Simulation summary

Formula, System, Method, Remark, Result
"2H-MoS2:As (P63/mmc, [As] = 3.7×10²⁰ cm⁻³, 1% of S sites)", "bulk layered crystal, periodic array of neutral dopants, at the undoped r2SCAN+rVV10 lattice", r2SCAN+rVV10, not checked against measurements, mean normal strain (ε_xx + ε_yy + ε_zz)/3 on freeing the cell -0.055 %; fractional change in the c lattice constant if the supercell were relaxed -0.405 %; strain normal to the c axis if the cell were allowed to relax 0.120 %; linear lattice strain per unit dopant concentration -1.50 Å³; computed band gap change due to dopant-induced lattice strain alone -0.024 eV
"La-doped ZnO (P63mc, 2.78% of Zn sites substituted, 1.2×10²¹ cm⁻³)", "periodic array of neutral dopants, at the undoped r2SCAN lattice", r²SCAN, not checked against measurements, mean normal strain (ε_xx + ε_yy + ε_zz)/3 on freeing the cell 0.688 %; fractional change in the c lattice constant if the supercell were relaxed 0.544 %; strain normal to the c axis if the cell were allowed to relax 0.760 %; linear lattice strain per unit dopant concentration 5.85 Å³; computed band gap change due to dopant-induced lattice strain alone -0.028 eV
"F-substituted SnO2 (P42/mnm, O-site dopant fraction x = 3.12%, N_F = 1.7×10²¹ cm⁻³)", "periodic array of neutral dopants, at the undoped r2SCAN lattice", r²SCAN, not checked against measurements, mean normal strain (ε_xx + ε_yy + ε_zz)/3 on freeing the cell 0.476 %; fractional change in the c lattice constant if the supercell were relaxed 0.599 %; strain normal to the c axis if the cell were allowed to relax 0.415 %; linear lattice strain per unit dopant concentration 2.76 Å³; computed band gap change due to dopant-induced lattice strain alone -0.171 eV
GaN (P63mc) with Mg on 6.25% of the Ga sites (2.7×10²¹ cm⁻³), "periodic array of neutral dopants, at the undoped r2SCAN lattice", r²SCAN, not checked against measurements, mean normal strain (ε_xx + ε_yy + ε_zz)/3 on freeing the cell 0.225 %; fractional change in the c lattice constant if the supercell were relaxed 0.294 %; strain normal to the c axis if the cell were allowed to relax 0.191 %; linear lattice strain per unit dopant concentration 0.82 Å³; computed band gap change due to dopant-induced lattice strain alone -0.049 eV
Si3Ge (space group P-4m2) with 4.17% of the Si atoms replaced by Sb (1.5×10²¹ cm⁻³), "ordered alloy, periodic array of neutral dopants, site beside 2 Si and 2 Ge, at the undoped r2SCAN lattice, site symmetry mm2", r²SCAN, "not checked against measurements; another form is close in energy, and other methods may prefer it; rough, as the carriers share unlike valleys", mean normal strain (ε_xx + ε_yy + ε_zz)/3 on freeing the cell 0.521 %; fractional change in the c lattice constant if the supercell were relaxed 0.558 %; strain normal to the c axis if the cell were allowed to relax 0.502 %; linear lattice strain per unit dopant concentration 3.46 Å³; computed band gap change due to dopant-induced lattice strain alone 0.032 eV
3C-SiC (F-43m) with As on 1.56% of the C sites (7.6×10²⁰ cm⁻³), "periodic array of neutral dopants, at the undoped r2SCAN lattice", r²SCAN, not checked against measurements, mean normal strain (ε_xx + ε_yy + ε_zz)/3 on freeing the cell 0.371 %; linear lattice strain per unit dopant concentration 4.91 Å³; computed band gap change due to dopant-induced lattice strain alone 0.007 eV
"SiGe:Al (F-43m, N_Al = 2.2×10²⁰ cm⁻³, 0.926% of Ge sites)", "ordered alloy, periodic array of neutral dopants, at the undoped r2SCAN lattice", r²SCAN, not checked against measurements, mean normal strain (ε_xx + ε_yy + ε_zz)/3 on freeing the cell 0.025 %; linear lattice strain per unit dopant concentration 1.15 Å³; computed band gap change due to dopant-induced lattice strain alone 0.001 eV
"SiGe:Sb (F-43m, N_Sb = 8.7×10²⁰ cm⁻³, 3.7% of Ge sites)", "ordered alloy, periodic array of neutral dopants, at the undoped r2SCAN lattice", r²SCAN, not checked against measurements, mean normal strain (ε_xx + ε_yy + ε_zz)/3 on freeing the cell 0.246 %; linear lattice strain per unit dopant concentration 2.83 Å³; computed band gap change due to dopant-induced lattice strain alone 0.011 eV